First-principles data

the reaction Ir(CH2CHCHCH2)(Cp)* + O* → Ir(CH2CHCHCH2)* + cyclo[CH(O)CHCHCHCH]* on Ir(211) was studied in r²SCAN+rVV10//rev-vdW-DF2 (remark: the same calculation in rev-vdW-DF2 missed its lab check; the barrier may be far too high, as the path may not begin at the reactant's lowest pose; DFT didn't follow the whole path), where its activation barrier from the separately adsorbed reactants equals 3.78 eV.
Within optB88-vdW//rev-vdW-DF2, the reaction Ru(C6H6)* + O* → Ru* + cyclo[CH(O)CHCHCHCHCH]* on Ru(0001) (remark: the same calculation in rev-vdW-DF2 missed its lab check; the saddle is only one stage's, and another may be higher; the barrier may be too low, as DFT didn't follow the whole path; DFT didn't follow the whole path) is found to have an activation barrier from the separately adsorbed reactants of 2.44 eV.
Within r²SCAN+rVV10//rev-vdW-DF2, the reaction CH₂CCH* + O* → CHCCH* + OH* on the Mo(110) surface (remark: the same calculation in rev-vdW-DF2 missed its lab check) is found to have an activation barrier from the separately adsorbed reactants of 1.55 eV.
the reaction CH₃OH* + F* → CH₃O* + HF* on the W(110) surface was studied in optB88-vdW//rev-vdW-DF2 (remark: the same calculation in rev-vdW-DF2 missed its lab check; a lower minimum lies just before the saddle), where its activation barrier from the separately adsorbed reactants equals 0.46 eV.
the reaction CH₃CH* + O* → CH₃C* + OH* on the Rh(111) surface was studied in RPBE//rev-vdW-DF2 (remark: only an estimate, as no saddle converged), where its activation barrier from the separately adsorbed reactants equals 0.87 eV.
the reaction Me-amd* + H2O* → HMe-amd* + OH* on Cu(111) (HMe-amd: N,N'-dimethylacetamidine, Me-amd: N,N'-dimethylacetamidinate) was studied in optB88-vdW//rev-vdW-DF2 (remark: the same calculation in rev-vdW-DF2 missed its lab check), where its activation barrier from the separately adsorbed reactants equals 0.11 eV.
Cl transfer from TiCpCl3* to Al(CH₃)₂Cl* to form TiCpCl2* and Al(CH₃)₂Cl₂* on Al-terminated Al₃Ti(110) was studied in r²SCAN+rVV10//rev-vdW-DF2 (remark: the same calculation in rev-vdW-DF2 missed its lab check; may include the slab's own magnetism; an adsorbate has partly split; only an estimate, as no saddle converged; the top lies below the separated reactants or products), where its activation barrier from the separately adsorbed reactants equals -0.22 eV.